WC predicts that AlAs has a hole mass (harmonic mean over directions) of 0.230 m_e.

HSE06@PBE predicts that ordered InGa0.5Al0.5O3 in Cm has a calculated smallest direct gap of 2.965 eV.

optB88-vdW predicts that AlB7N8 in P-6m2 (at 6 GPa) has a hole mass (harmonic mean over directions) of 1.374 m_e.

LDA predicts that AlAs2B3N6 in P3m1 has a volume of 10.5 Å³ per atom.

HSEsol gives a free-standing 2D crystal of F3Ti (both in-plane lattice constants changed by -1%) (remark: doubtful: this k-mesh is coarse for a metal) an electron affinity of 3.93 eV.

PW91 predicts that a free-standing 2D crystal of FeTe has a net moment of 0.93 μB per atom.

PET-OMAD-S (machine-learned potential) gives ordered SnGe1.5Si0.5N4 in Cm (-2.4% uniaxial strain parallel to [001]) an energy relative to the unstrained cell of 7.578 meV/atom and a uniaxial stress, positive in tension of -9.453 GPa.

GGA-PBEsol gives a free-standing 2D crystal of GaSbSe3 (remark: without LO-TO splitting) a top optical phonon of 229 cm⁻¹.